First-principles data

Compound, Space group, Case, Theory, Remark, Result
amorphous Si3N4 with 4.3 NH2 and 4.3 NH per nm², -, "reaction N-H* + Hf(MeCp)2Me2 → N-Hf(MeCp)2Me* + CH4 (Hf(MeCp)2Me2 = dimethylbis(methylcyclopentadienyl)hafnium) at a full inhibitor layer of acetic acid (bound by AcOH + NH2* → C2H3O2* + NH3; 4.3 per nm²), less one molecule per cell,, 1.16 nm² cell", r2SCAN+rVV10, not checked against measurements; crowded by its periodic images; its edge-sharing tetrahedra may be unusually reactive; one patch of a glass that a learned potential made; the slab has a lower form, reaction barrier from the adsorbed state 1.90 eV
CoSi2 (cobalt disilicide), Fm-3m, "Au dissolved, rich conditions defined by equilibrium with the elemental solids or by vacancy formation energies falling to zero, other intermetallic or compound phases disregarded", RPBE on r2SCAN geometries, the same calculation in r2SCAN missed its lab check; this route is in doubt, "equilibrium Ea for Si-vacancy-assisted diffusion from the ground-state site, Co-rich 1.78 eV; Si-rich equilibrium activation enthalpy of diffusion via V_Si, with its most stable site as the zero of energy 3.84 eV"
single gas-phase pair of neutral I and Au atoms, -, "lowest-lying state found, central collision (b = 0), energy in the centre-of-mass frame", scalar-relativistic LDA, not checked against measurements, apsis of the collision at 1 eV 1.931 angstrom; apsis of the collision at 3 eV 1.866 angstrom; apsis of the collision at 10 eV 1.720 angstrom; apsis of the collision at 30 eV 1.524 angstrom; apsis of the collision at 100 eV 1.268 angstrom; apsis of the collision at 300 eV 1.029 angstrom
"otherwise clean Si(001)-2×1, strained by +1.5% in its plane", -, "reaction BH2* → BH* + H* (decomposition of an adsorbed fragment; the group's H moves to a surface Si atom that is three or more bonds from its site, and its B atom bonds to a surface Si atom that is two bonds from its site) at the two atoms of one dimer (Si-BH2 and Si-H), 2.44 nm² cell", HSE06-D3(BJ)//r2SCAN+rVV10, not checked against measurements; a bare dimer is flat rather than buckled in some state; on this stretched face a flat dimer may be lower; other bonds change too; the surface rearranged as it relaxed, reaction energy (negative = exothermic) -0.60 eV
the gas-phase protolysis TaCl5 + (CH3)3CNH2 → Ta((CH3)3CNH)Cl4 + HCl, -, -, PBE0-D3(BJ)//ωB97X-D3(BJ), the same calculation in ωB97M-V missed its lab check on activation energies, enthalpy barrier at 298 K with respect to the free reactants on the singlet potential energy surface 24.7 kJ/mol
gaseous Si(NH2), -, name: amidosilicon, ωB97X-D3(BJ), -, Hirshfeld charge of the silicon atom 0.06 e; Hirshfeld charge of the amido ligand -0.06 e; Hirshfeld spin population on the Si atom 0.91; Hirshfeld spin on NH2 0.09
"Mg and Zr co-doped wurtzite AlN (12.5% and 12.5% of cation sites, respectively)", -, "relaxed lattice parameters and positions (zero stress), one Al36Mg6Zr6N48 SQS, no configurational averaging", r2SCAN+rVV10, not checked against measurements, lattice constant a 3.215 angstrom; c lattice parameter 5.002 angstrom
α-cristobalite SiO2(101) with 4.9 single silanols per nm², -, "C atom (in CHCl3MoO2; bonded to H and 2 O) of the adsorbed product of the step O-MoCl4* + HCOOH → O-MoCl3(O2CH)* + HCl (earlier: MoCl5 binds at O-H and loses Cl as HCl), coverage 0.61 per nm²", PBEsol ΔSCF on r2SCAN+rVV10 geometries, "not checked against measurements; the product may have lower forms; less sure, as electrons probably drifted into a level that the hole pulls down", C 1s BE relative to that of C coordinated to H and 2 O in HCOOH vapor -1.01 eV